Simulation summary

| compound | space group | system | functional | remark | result |
|---|---|---|---|---|---|
| PbSbAsO6 | P-31c | +2.4% biaxial strain in the (0001) plane, other dimensions held | r2SCAN+rVV10 | doubtful: it includes the strain energy of another functional's geometry | E<sub>strain</sub> 28.93 meV per atom |
| ordered Si<sub>0.5</sub>Ge<sub>0.2</sub>Sn<sub>0.3</sub> | R3m | -1.5% biaxial strain in the (0001) plane | PET-OMAD-S (machine-learned potential) | - | E<sub>strain</sub> 3.711 meV per atom; average in-plane normal stress (+ tensile, − compressive) -1.656 GPa |
| LaY<sub>5</sub>Al<sub>2</sub>O<sub>12</sub> | Cm | +3.38% shear strain between [001] and [010] | r2SCAN | - | E<sub>strain</sub> 2.807 meV per atom; shear stress component 1.962 GPa |
| Sn3Ge3N8 | P-6 | -2% biaxial strain in the (0001) plane | SevenNet-l3i5 (machine-learned potential) | - | E<sub>strain</sub> 8.702 meV per atom; average in-plane normal stress (+ tensile, − compressive) -4.619 GPa |
| CdI2 | - | sheet, +2.25% biaxial strain in its plane | WC | - | E<sub>strain</sub> 5.935 meV per atom; average in-plane stress (tensile positive) 0.771 N/m |
| InAl<sub>2</sub>N<sub>3</sub> | Cm | +1.6% biaxial strain in the (100) plane, other dimensions held | PBE | - | E<sub>strain</sub> 7.106 meV per atom; average in-plane normal stress (+ tensile, − compressive) 5.801 GPa |
| CdZnO2 | P3m1 | -1.5% biaxial strain in the (0001) plane, other dimensions held | PBEsol | - | E<sub>strain</sub> 5.128 meV per atom; average in-plane normal stress (+ tensile, − compressive) -3.772 GPa |
| ordered Hf<sub>0.25</sub>Zr<sub>0.75</sub>O<sub>2</sub> | C222 | +3% biaxial strain in the (100) plane | MACE-MPA-0 (machine-learned potential) | - | E<sub>strain</sub> 14.04 meV per atom; average in-plane normal stress (+ tensile, − compressive) 5.020 GPa |
| AuAlSe<sub>2</sub> | - | two-dimensional structure, +1.5% biaxial strain in its plane | RPBE | - | E<sub>strain</sub> 2.628 meV per atom; average in-plane stress (tensile positive) 0.629 N/m |
| ordered Cd<sub>0.25</sub>Zn<sub>0.75</sub>O | Cm | -2% biaxial strain in the (100) plane | MACE-MPA-0 (machine-learned potential) | - | E<sub>strain</sub> 5.769 meV per atom; average in-plane normal stress (+ tensile, − compressive) -3.495 GPa |
| YFe2 | P63/mmc | +2.25% biaxial strain in the (0001) plane, other dimensions held | SevenNet-l3i5 (machine-learned potential) | - | E<sub>strain</sub> 11.07 meV per atom; average in-plane normal stress (+ tensile, − compressive) 4.670 GPa |
| NbWMo<sub>2</sub>Se<sub>8</sub> | Pmm2 | -1.5% biaxial strain in the (010) plane | PBE+D3(BJ) | - | E<sub>strain</sub> 6.682 meV per atom; average in-plane normal stress (+ tensile, − compressive) -3.435 GPa |
| ordered ZnSe<sub>0.5</sub>Te<sub>0.5</sub> | R3m | +1.5% biaxial strain in the (0001) plane | r2SCAN | - | E<sub>strain</sub> 3.367 meV per atom; average in-plane normal stress (+ tensile, − compressive) 1.655 GPa |
| MoNi<sub>2</sub>Sn | Fm-3m | +1.5% biaxial strain in the (001) plane, other dimensions held | MACE-MPA-0 (machine-learned potential) | - | E<sub>strain</sub> 7.326 meV per atom; average in-plane normal stress (+ tensile, − compressive) 5.224 GPa |
| Li2PdH4 | I4/mmm | +1.5% biaxial strain in the (001) plane | MACE-MPA-0 (machine-learned potential) | - | E<sub>strain</sub> 1.141 meV per atom; average in-plane normal stress (+ tensile, − compressive) 1.221 GPa |
| BiO<sub>2</sub> | P4<sub>2</sub>/mnm | +3.6% uniaxial strain along [001] | PET-OMat-S (machine-learned potential) | - | E<sub>strain</sub> 9.283 meV per atom; axial stress under uniaxial loading (tensile positive) 5.187 GPa |
| LuNbS6 | - | nanosheet, +1.5% in-plane uniaxial strain perpendicular to the shortest lattice vector | PBEsol | - | E<sub>strain</sub> 1.221 meV per atom; 2D uniaxial stress σ (positive in tension) 1.327 N/m |
| NiO<sub>2</sub> | Fd-3m | -2% biaxial strain in the (001) plane | MACE-MPA-0 (machine-learned potential) | - | E<sub>strain</sub> 5.544 meV per atom; average in-plane normal stress (+ tensile, − compressive) -4.083 GPa |
| Al2SbAs | R3m | -2.4% biaxial strain in the (0001) plane | PBEsol | - | E<sub>strain</sub> 12.59 meV per atom; average in-plane normal stress (+ tensile, − compressive) -3.350 GPa |
| ordered Hf<sub>0.5</sub>Zr<sub>0.5</sub>O<sub>2</sub> | Cmmm | +1.5% biaxial strain in the (001) plane | SevenNet-l3i5 (machine-learned potential) | - | E<sub>strain</sub> 5.797 meV per atom; average in-plane normal stress (+ tensile, − compressive) 4.669 GPa |
| kochkarite (PbBi<sub>4</sub>Te<sub>7</sub>) | P-3m1 | -0.75% biaxial strain in the (0001) plane | GFN1-xTB (tight binding) | - | E<sub>strain</sub> 0.514 meV per atom; average in-plane normal stress (+ tensile, − compressive) -0.367 GPa |
| ordered In<sub>0.5</sub>Ga<sub>1.5</sub>O<sub>3</sub> | Cm | +1.5% biaxial strain in the (010) plane | MACE-MPA-0 (machine-learned potential) | - | E<sub>strain</sub> 4.300 meV per atom; average in-plane normal stress (+ tensile, − compressive) 3.810 GPa |
| Al<sub>2</sub>SnO<sub>5</sub> | Cmcm | +1.6% biaxial strain in the (001) plane | rigid-ion Morse (force field) | - | E<sub>strain</sub> 5.752 meV per atom; average in-plane normal stress (+ tensile, − compressive) 5.236 GPa |
| Hf<sub>5</sub>C<sub>2</sub>N<sub>3</sub> | R-3m | -3% biaxial strain in the (0001) plane | SevenNet-l3i5 (machine-learned potential) | - | E<sub>strain</sub> 33.43 meV per atom; average in-plane normal stress (+ tensile, − compressive) -15.16 GPa |
| Au2CuSn3 | Cmc21 | +2% biaxial strain in the (001) plane, other dimensions held | PET-OMAD-S (machine-learned potential) | - | E<sub>strain</sub> 9.012 meV per atom; average in-plane normal stress (+ tensile, − compressive) 3.256 GPa |
| Lu<sub>2</sub>Si<sub>2</sub>O<sub>7</sub> | Fd-3m | -1% uniaxial strain along [110] | PBEsol | - | E<sub>strain</sub> 1.235 meV per atom; axial stress under uniaxial loading (tensile positive) -3.661 GPa |
| MoTe<sub>2</sub> | - | two-dimensional structure, +3% biaxial strain in its plane | PBE | - | E<sub>strain</sub> 22.17 meV per atom; average in-plane stress (tensile positive) 2.981 N/m |
| Sr4RhSbO8 | C2/m | +1.5% uniaxial strain along [010] | PET-MAD-S 1.6 (machine-learned potential) | - | E<sub>strain</sub> 2.284 meV per atom; axial stress under uniaxial loading (tensile positive) 3.324 GPa |
| HgZnO2 | Cmmm | +3.6% uniaxial strain along [100], other dimensions held | MACE-MPA-0 (machine-learned potential) | - | E<sub>strain</sub> 6.864 meV per atom; axial stress under uniaxial loading (tensile positive) 3.739 GPa |
| Ti4GeSi7 | C2 | +3% uniaxial strain along [001], other dimensions held | PET-OMAD-S (machine-learned potential) | - | E<sub>strain</sub> 13.15 meV per atom; axial stress under uniaxial loading (tensile positive) 9.504 GPa |
| AlSb | F-43m | -1.6% uniaxial strain along [110] | PET-MAD-S 1.6 (machine-learned potential) | - | E<sub>strain</sub> 1.675 meV per atom; axial stress under uniaxial loading (tensile positive) -1.146 GPa |
| HfTi3N4 | C2/m | +1.2% biaxial strain in the (100) plane | SevenNet-0 (machine-learned potential) | - | E<sub>strain</sub> 3.105 meV per atom; average in-plane normal stress (+ tensile, − compressive) 4.109 GPa |